Calculated properties

DFT-PBEsol run on ordered MnZr₀.₅Ti₀.₅O₃ [No. 146], under uniaxial strain of +1.5% in the [11̄00] direction finished: c-axis lattice parameter = 14.09 angstrom, volumetric mass density = 5.094 g/cm³, average nearest-neighbor distance = 1.983 angstrom, shortest Mn–neighbor distance in the first coordination shell = 2.042 angstrom, maximum first-shell bond length around manganese = 2.332 angstrom, ⟨ε⊥⟩ = -0.540 %
DFT (LDA) run on defect chalcopyrite CdAl2Te4 [I-4], +3% biaxial strain in the (001) plane, other dimensions held finished: average nearest-neighbor distance = 2.659 angstrom, shortest Al–neighbor distance in the first coordination shell = 2.633 angstrom, maximum first-shell bond length around aluminum = 2.636 angstrom
DFT-PBE run on ordered Sn₀.₅Si₀.₅C [No. 160] finished: K0 = 158 GPa
rVV10 run on GeSc2SeTe3, sheet (remark: doubtful) finished: work function φ = 4.9 eV
DFT-PBEsol run on NbSiC₂ [No. 186] finished: E_form = 0.1 eV per atom
MACE-MPA-0 (machine-learned potential) run on TaNb₂CN₂ [No. 12] finished: E_form = -0.8 eV per atom
DFT-PBEsol run on CoAgAl₂ [No. 123], (001) plane strained biaxially by -3.6%, remaining dimensions unchanged finished: D(E) averaged from about 0.2 eV below to about 0.2 eV above EF = 0.399 states/eV per atom, DOS spin polarization near EF = 12.36 %, maximum site-projected spin moment = 0.377 μB, strain energy Es = 38.83 meV/atom, ⟨σ∥⟩ (tension positive) = -13.60 GPa
DFT-PBE run on ordered Mg₀.₅Zn₀.₅O [No. 166], under uniaxial strain of -2% in the [11̄00] direction (remark: without LO-TO splitting) finished: top zone-centre optical mode = 536 cm^-1